DFT results

compound  symmetry  system  theory  shortest Ge–F separation, defect charge +1 [Å]  Ge displacement from the ideal lattice site, charge state +1 [Å]  shortest Ge–F separation, defect charge -1 [Å]  Ge displacement from the ideal lattice site, charge state -1 [Å]  shortest Ge–F separation, defect charge -2 [Å]  Ge displacement from the ideal lattice site, charge state -2 [Å]
orthorhombic YF3  Pnma  Ge on Y's site  HSE  1.77  0.46  2.20  0.18  2.29  0.36